Simulation summary

crystal & space group & case & functional & Al–H–Al bond angle [°] \\
\hline
zincblende AlAs & F-43m & $\mathrm{H_{i}}$-$\mathrm{C_{As}}$ associate, charge -2, C2v symmetry, atom: the defect's H, with 2 Al as neighbours & DFT (r2SCAN) & 103 \\